Calculations on tetragonal AgMg5Sc4 [P4/mmm, No. 123] with DFT-r2SCAN yield a density of states at the Fermi energy of 0.79 per eV per atom.

With r2SCAN+rVV10, we obtain for tetragonal Bi2Cu2O4ScSe2 [I4/mmm, No. 139] a density of states at the Fermi energy of 0.19 per eV per atom.

With DFT-r2SCAN, we obtain for Rh4SnGe3 [Pm] a density of states at the Fermi energy of 0.48 per eV per atom.

With DFT-r2SCAN, we obtain for Nb12PdIn3 [Pmmm] a density of states at the Fermi energy of 1.26 per eV per atom.

Calculations on LaGaC [C2/m] with DFT-r2SCAN yield a density of states at the Fermi energy of 0.21 per eV per atom.

Calculations on rhombohedral CuGaY4Zn2 [R-3m, No. 166] with DFT-r2SCAN yield a density of states at the Fermi energy of 0.77 per eV per atom.

Calculations on cubic Ni2P [Fm-3m, No. 225] with DFT-r2SCAN yield a density of states at the Fermi energy of 0.76 per eV per atom.

With DFT-r2SCAN, we obtain for Heusler HfInPd2 a density of states at the Fermi energy of 0.55 per eV per atom.

With DFT-r2SCAN, we obtain for orthorhombic Fe2Pd3Rh3 [Pmmm, No. 47] a density of states at the Fermi energy of 0.77 per eV per atom.

With DFT-r2SCAN, we obtain for hexagonal InRhTb [P-62m, No. 189] a density of states at the Fermi energy of 0.60 per eV per atom.

Calculations on orthorhombic In5S13Y4 [Pbam, No. 55] with DFT-r2SCAN yield a density of states at the Fermi energy of 0.15 per eV per atom.

With DFT-r2SCAN, we obtain for tetragonal Al4Rh5Ti [P4/mmm, No. 123] a density of states at the Fermi energy of 0.35 per eV per atom.